DFT results

Crystal; Symmetry; Method; Energy of formation [eV/atom]
IrSr2O3; Immm; r2SCAN meta-GGA; -2.2
W3Fe3C; Fd-3m; r2SCAN meta-GGA; 0.0